Computed values

When an O atom (neighbours Zn at 1.94 Å (which has 4 O), Zn at 1.97 Å (4 O), Zn at 2.04 Å (4 O), In at 2.08 Å (5 O); 2.96 Å from the defect) at an O vacancy holding one H (charge +1; as H on metal; the missing O was bonded to 3 In; nearest metals In at 2.1 Å, In at 2.1 Å, In at 2.2 Å, Zn at 2.9 Å and Ga at 3.4 Å) in InGaZnO4 quenched into the amorphous state at 3 K ps⁻¹ is calculated with DFT-r2SCAN (remark: such values missed their lab check; a learned potential made the glass; the sign means little, as η is near 1), the ¹⁷O quadrupolar coupling constant C_Q is -2.43 MHz and the electric field gradient asymmetry parameter is 1.
When an O atom (bonded to 3 In and 1 Ga; 3.73 Å from the defect) at interstitial H (charge -1; as H on metal; nearest metals Ga at 1.6 Å, In at 2.2 Å, Zn at 3.2 Å, Zn at 3.3 Å and Zn at 3.3 Å) in amorphous In-Ga-Zn oxide (In:Ga:Zn = 3:1:2) is calculated with DFT-r2SCAN (remark: such values missed their lab check; a learned potential made the glass; usually not the lowest form at this charge), the ¹⁷O quadrupolar coupling constant C_Q is 3.62 MHz and the electric field gradient asymmetry parameter is 0.43.